Within PBE, IrGeBi3Br2 (Cm) is found to have a net spin moment of 0.00 Bohr magnetons per atom.
PoOS (No. 129) was studied in HSE06, where its calculated band gap equals 1.48 eV.
Within r2SCAN+rVV10, from the elastic constants, KOH·2H₂O (No. 99) is found to have a longitudinal sound velocity vl (polycrystalline average) of 4.89 km/s, a vt (polycrystal) of 2.73 km/s and an elastic Debye temperature of 425 K.
Within r2SCAN+rVV10, Ge₂SiO₆ (No. 10) is found to have a G-modulus of 73 GPa and an elastic modulus (E) of 174 GPa.
CoZnCs₂O₄ (No. 36) was studied in r2SCAN, where its maximum local moment m_max equals 2.93 Bohr magnetons, its spontaneous magnetization equals 0.00 T and its energy advantage of parallel spin alignment over the best alternative arrangement equals -20 meV per magnetic atom.
Within r2SCAN, Mn₂NaHS₂ (No. 107) is found to have a maximal altermagnetic spin-splitting energy of 1.58 eV, a mean altermagnetic band splitting of 0.260 eV and an energy of the lowest non-altermagnetic order relative to the lowest altermagnetic order of -0.1 meV per magnetic atom.
La4Co3O10 (Fmm2) was studied in r2SCAN+U, where its density equals 7.05 g/cc, its energy relative to competing phases equals 28 meV atom⁻¹ and its DOS at the Fermi level equals 0.10 per eV per atom.
Pd2CuGa (Fm-3m) was studied in r2SCAN, where its volume equals 13.7 Å³/atom.
CuF₆ (No. 148) was studied in r2SCAN, where its net spin moment equals 0.14 Bohr magnetons per atom.
Within r2SCAN, SmH2 (Fm-3m) is found to have a density of 6.53 g/cc and a DOS at the Fermi level of 0.23 per eV per atom. Experiment gives it a density of 6.52 g/cm³.
Within r2SCAN+U, IrMnCaO₆ (No. 149) is found to have an enthalpy of formation of -1.80 eV atom⁻¹.
Th₆GdCe₂ (No. 107) was studied in r2SCAN, where its B0 equals 39 GPa.
CuAlTe2 (I-42d) was studied in HSE06 with spin-orbit coupling, where its HSE06 direct–fundamental gap difference including SOC equals 0.02 eV and its SOC-induced band gap narrowing (HSE06) equals 0.23 eV.
Within HSE06, TlAgW2O8 (P2) is found to have a calculated band gap of 1.78 eV.
PrAs (P4/mmm) was studied in r2SCAN+rVV10, where its enthalpy of formation equals -1.30 eV atom⁻¹. Experiment gives PrAs (NaCl structure, Fm-3m) a formation enthalpy of -73.4 kcal/mol.
V₂Ni₅O₈F₄ (No. 2) was studied in HSE06, where its calculated band gap equals 4.05 eV.